DFT results

1. SnGe3O8 (Immm), neutral Ge vacancy (site 2 of 2), 36-atom cell: DFT-LDA (remark: doubtful: the moment doesn't fit the electron count, so bands are partly filled on this k-mesh) computed widest gap in the density of states around E$_F$ 1.070 eV, computed electronic gap between occupied and empty levels 0.000 eV